Simulation summary

When o-thulium manganite is calculated with r2SCAN+U shifted to the HSE06 gap, the long-wavelength index of refraction is 2.22, the electronic dielectric constant is 4.93, the refractive index n (λ = 589 nm) is 2.37, the long-wavelength birefringence is 0.144, the double refraction for 589 nm light is 0.233 and the absorption threshold for vertical transitions at α = 1 μm⁻¹ is 2.72 eV. When monoclinic Fr$_4$RbP$_4$ in #8 is calculated with HSE06 hybrid DFT, the calculated E$_g$ (direct) is 0.84 eV. When triclinic C$_8$H$_9$NO$_2$S in #2 is calculated with r2SCAN+rVV10, the rate of change of the band gap with pressure is -50.0 meV/GPa, the calculated bandgap volume deformation potential α$_V$ is 0.76 eV, the calculated dE_g^dir/d ln V is 0.82 eV and the bulk modulus of elasticity is 15.1 GPa. When tetragonal NdCuGa$_3$ in #107 is calculated with r2SCAN meta-GGA, the wavelength of the reflectance dip is 700 nm and the reflectivity at the dip wavelength is 55 %. When monoclinic Sr$_2$CaReO$_6$ in #14 is calculated with r2SCAN meta-GGA, the Re 5d orbital occupancy per atom is 4.0, the occupied Re 5d band center relative to the Fermi level is -6.34 eV, the O 2p orbital occupancy per atom is 5.1 and the occupied O 2p band center relative to the Fermi level is -4.34 eV. We ran r2SCAN meta-GGA on monoclinic Ba$_2$Mg$_3$In$_2$ in #12 and found that its atomic volume is 32.8 Å^3/atom. When Rb3HgMn2Cl9 in P-3m1 is calculated with r2SCAN+U+rVV10, the m$_h$ (∥ ab) is 3.0 mₑ and the effective mass of holes in the c direction is 4.5 mₑ. We ran r2SCAN meta-GGA on cubic Hf$_4$Ir$_7$Ga$_6$ in #229 and found that its real part of the dielectric function at 633 nm is 29 and its imaginary dielectric function ε$_2$(633 nm) is 20. We ran r2SCAN meta-GGA on orthorhombic La$_2$Mg$_4$PtCu in #38 and found that its E$_f$ is -0.46 eV per atom. When hexagonal Ca$_3$PtSn$_3$Bi$_2$ in #189 is calculated with r2SCAN+rVV10, the N_3d(E$_F$) of Ca in states/(eV·Ca atom) is 0.26, the N_5d(E$_F$) of Pt in states/(eV·Pt atom) is 0.34, the N_5s(E$_F$) of Sn in states/(eV·Sn atom) is 0.11, the N_5p(E$_F$) of Sn in states/(eV·Sn atom) is 0.40, the N_6s(E$_F$) of Bi in states/(eV·Bi atom) is 0.029 and the N_6p(E$_F$) of Bi in states/(eV·Bi atom) is 0.33. We ran r2SCAN meta-GGA on CaYAuZn in F-43m and found that its real part of the dielectric function at 633 nm is -2.4 and its imaginary dielectric function ε$_2$(633 nm) is 7.1. When Ca3La2Pd2 in C2/m is calculated with r2SCAN meta-GGA, the La–Pd nearest-neighbor distance is 2.87 Å and the Ca–Pd nearest-neighbor distance is 3.03 Å. We ran r2SCAN meta-GGA on tetragonal Fe$_3$Pd$_{12}$Al in #123 and found that its E$_f$ is -0.27 eV per atom. We ran r2SCAN meta-GGA on tetragonal Ti$_2$ZnAl in #123 and found that its magnetization M is 0.00 μ_B/atom. When HfRuPdGa in I-4m2 is calculated with r2SCAN meta-GGA, the Ga-site V$_{zz}$ is 0.46 ×10²¹ V/m², the EFG asymmetry parameter η at the Ga site is 0.00, the abs(C$_Q$) for Ga is 1.89 MHz and the highest Ga NQR frequency is 0.944 MHz. We ran r2SCAN+U+rVV10 on monoclinic CsNiFe$_2$Cl$_8$ in #12 and found that its calculated VBM–CBM gap is 0.00 eV.